Calculated properties

At the HSE06+D3 level, chalcopyrite magnesium silicon phosphide shows a net moment of 0.00 μB/atom.
According to r2SCAN+rVV10, TaNbW in Fmm2 has a net moment of 0.00 μB/atom.
According to r2SCAN, La2NiPtO6 in P21/c has a net moment of 0.00 μB/atom.
At the r2SCAN level, K4Ta3NbO12 in R-3m shows a net moment of 0.00 μB/atom.
According to r2SCAN, K2PbIn2O6 in C2/m has a net moment of 0.00 μB/atom.
At the r2SCAN+rVV10 level, K2PdS2 in Immm shows a net moment of 0.00 μB/atom.
At the r2SCAN level, Pr12MgNi6 in Im-3 (remark: 4f moments left out) shows a net moment of 0.00 μB/atom.
According to r2SCANh, Sr6CaSn(BO3)6 in R-3 has a net moment of 0.00 μB/atom.
According to r2SCAN, NaZn2GaTe4 in I-42m has a net moment of 0.00 μB/atom.
At the r2SCAN+U level, NiV4(PO4)6 in P-1 shows a net moment of 0.00 μB/atom.
At the r2SCAN level, CaNiRuB2 in C2/c shows a net moment of 0.00 μB/atom.
At the r2SCAN level, CaMg8Pd4 in I4/mmm shows a net moment of 0.00 μB/atom.
According to r2SCAN, Yb9Sn3O2 in P-3m1 has a net moment of 0.00 μB/atom.
At the r2SCAN level, YPdZn in P-62m shows a net moment of 0.00 μB/atom.
At the r2SCAN level, MgBe2 in P6/mmm shows a net moment of 0.00 μB/atom.
According to HSE06, CdAlSbTe in R3m has a net moment of 0.00 μB/atom.